Calculated properties

formula; symmetry; system; theory; ΔE_f [eV]
InGaAl4As6; P3m1; neutral As-on-In antisite, 48-atom cell, from the pure elements; PBEsol; 1.3